First-principles data

HSE06 (partly with r2SCAN force constants) + T-matrix and Boltzmann transport run on rutile SnO2 [#136], chromium atom occupying a tin lattice site, neutral defect with 2 unpaired electrons, concentration 1 × 10²⁰ cm⁻³, directionally averaged (remark: the same calculation in r2SCAN missed its lab check; leaves out scattering by the defect's spin or reorientation) finished: κ_ph at T = 200 K = 62.4 W/(m·K), κ_ph at T = 400 K = 29.6 W/(m·K), κ_ph at T = 600 K = 19.4 W/(m·K)
r2SCAN + T-matrix and Boltzmann transport run on 4H-SiC [P63mc], Re on C's site, 4H polytype, quasi-cubic (k) C site, charge +3, Re relaxed off the site, no free-carrier scattering, 1e20 defects/cm³, averaged over directions (remark: this method missed its lab check on dopants that give free carriers; the defect's scattering is probably a little low) finished: κ_ph at T = 200 K = 138 W/(m·K), κ_ph at T = 400 K = 79.8 W/(m·K), κ_ph at T = 600 K = 61.0 W/(m·K)
HSE06 (partly with r2SCAN force constants) + T-matrix and Boltzmann transport run on sphalerite ZnSe, antimony atom occupying a selenium lattice site, 1E20 defects/cc, defect charge -1, free-carrier scattering off (remark: the same calculation in r2SCAN missed its lab check on dopants that give free carriers; the defect's scattering is probably a little low; the change in the bonds probably reaches beyond the atoms calculated) finished: κ_ph at T = 200 K = 22.5 W/(m·K), κ_ph at T = 400 K = 11.1 W/(m·K), κ_ph at T = 600 K = 7.03 W/(m·K)